Calculated properties

gaseous SiClBr3, name: tribromochlorosilane; G0W0@ωB97X-D3(BJ)//ωB97X-D3(BJ); binding energy of occupied level 1 counted down from the HOMO, degenerate levels counted once: 10.9 eV; binding energy of occupied level 2 counted down from the HOMO, degenerate levels counted once: 11.2 eV; binding energy of occupied level 3 counted down from the HOMO, degenerate levels counted once: 11.9 eV; binding energy of occupied level 4 counted down from the HOMO, degenerate levels counted once: 12.6 eV; binding energy of occupied level 5 counted down from the HOMO, degenerate levels counted once: 14.3 eV; binding energy of occupied level 6 counted down from the HOMO, degenerate levels counted once: 14.7 eV
O vacancy near the nitrided SiO₂/Si(001) interface, distance to interface 1 = 4.0 Å, in a-SiO₂, Si coordination number 2; hybrid DFT (HSE06) (remark: one site in one model; this method missed its lab check); isotropic Si-29 hyperfine coupling constant of the atom with the largest spin density, charge state +1: -1104.6 MHz
α-cristobalite SiO2(101) with 4.9 NH2 per nm², etch step (*O)3Si(OH) + H2O(g) + H2O(g) → (*O)2Si(OH)2 + *OH + H2O(g) (H2O breaking the Si-O back bond, with a second H2O as the proton's relay), 1.63 nm² cell; r²SCAN+rVV10 (remark: the surface is metastable, as it has a lower form; charges from the smooth valence density); Bader charge QB (reacting Si, TS): 3.25 e
amorphous gallium-zinc oxide (1:2 Ga:Zn), Zn atom (neighbours O at 1.91, 1.93, 2.03 and 2.04 Å; nearest metal Zn at 2.92 Å), no defects, quench #3; LAK ΔSCF on r²SCAN geometries (remark: not checked against measurements; a learned potential made the glass); Zn 2p XPS binding energy shift vs. the mean over Zn atoms in the defect-free film: 0.01 eV
Ni (nickel) (Fm3̄m, no. 225), vacancy-assisted diffusion of substitutional Mn on Ni sites, path: the lowest for long-range travel; DFT (PBEsol) (remark: a rival form or path lies close; the same calculation in RPBE missed its lab check); migration volume (positive if pressure raises the barrier): 1.6 Å^3; rate of change of the diffusion barrier with equibiaxial tensile strain in the (111) plane, lowest value over orientations: -34 meV/%; maximum ∂Em/∂ε_biax over orientations, (111) plane, tensile strain positive: -29 meV/%; (∂Em/∂ε)_min over orientations, uniaxial stress along [100], tension positive: -88 meV/%; upper limit over orientations of the slope of hopping barrier versus tensile strain, uniaxial loading along [100]: 42 meV/%
Hf₀.₂₅Zr₀.₇₅O₂:Ti (Pca2₁, Ti on 3.12% of cation sites), stress-free cell, one SQS of composition Zr₂₄Hf₇TiO₆₄, uniform +P to -P reversal, polar ↔ spacer layers; DFT (r2SCAN) (remark: the same calculation in r2SCAN+rVV10 missed its lab check; another path to the same state is lower; real films switch at far lower fields); forward intrinsic coercive field (maximum-slope estimate from the switching path): 12.2 MV/cm; backward intrinsic coercive field (maximum-slope estimate from the switching path): 12.3 MV/cm
diamond (carbon), O at a substitutional site neighboring Be at a substitutional site, lowest-energy configuration for each charge state; DFT (r2SCAN); (-1/-2) defect level above the top of the valence band: 4.06 eV; pressure coefficient of ε(-1/-2) − EV: 4 meV/GPa; pressure coefficient of the (-1/-2) transition level relative to the conduction band, as depth below the CBM: 1 meV/GPa
orthorhombic-phase Hf₀.₅Zr₀.₅O₂ with TiN(111) top and bottom electrodes, Hf atom (bonded to 1 H at 2.00 Å and 6 O at 2.06 to 2.48 Å; bonded to the added H; 2.7 Å into the orthorhombic Hf0.5Zr0.5O2 from the electrode's outer plane that the polarization points away from) at interstitial H (1.8 Å into the orthorhombic Hf0.5Zr0.5O2 from the electrode's outer plane that the polarization points away from) in a stack; LAK ΔSCF on r²SCAN geometries (remark: atoms' shifts narrowly missed their lab check; one small model of the interface; the stack's own moments are left out; without the defect, a final state screened by an electron from the metal, up to 1 eV under the poorly screened one; a final state screened by an electron from the metal, up to 1 eV under the poorly screened one; the frozen core made Hf's shifts 21% too large in test molecules); Hf 4f core-level shift relative to the same atom in the defect-free structure: 0.07 eV
amorphous In-Zn oxide (In:Zn = 5:1), O atom (bonded to 3 In and 1 Zn; 3.72 Å from the defect) at an O vacancy (charge +2; the missing O was bonded to 3 In; nearest metals In at 1.9 Å, In at 2.0 Å, In at 2.2 Å, In at 3.7 Å and In at 3.9 Å); DFT (r2SCAN) (remark: such values missed their lab check; a learned potential made the glass); ¹⁷O NMR quadrupolar coupling parameter C_Q: 2.73 MHz; EFG asymmetry parameter η: 0.14
ScBr₃ on the Al/Sc-terminated Al₃Sc(111) surface at an initial Sc adatom coverage of 10.3 nm⁻², lateral cell area: 1.16 nm²; optB88-vdW//rev-vdW-DF2 (remark: the same calculation in rev-vdW-DF2 missed its lab check on clean surfaces; an adsorbed state may be short-lived; it may split as it lands); binding energy to the surface (negative if bound): -4.41 eV; change in adsorbate binding energy from the clean surface (positive = weakened, negative = strengthened): -1.12 eV
reaction AlH2(dmap)* → AlH(dmap)* + H* on Al/Cu-terminated θ-CuAl2(101), dmap: 1-dimethylamino-2-propoxide; rev-vdW-DF2 (remark: this method puts whole depositions too far uphill; a bond is so stretched that an adsorbate may be little more than its pieces); ΔEr (each adsorbed species calculated separately): -0.33 eV
PH₃ on the bare niobium (110) surface, molecular adsorption, coverage 0.81 nm⁻²; rev-vdW-DF2 (remark: partly dissociated, with a bond stretched by over 18%; at best metastable, as a reacted form is lower in r2SCAN+rVV10); shortest bond from adsorbate P to surface Nb: 2.50 Å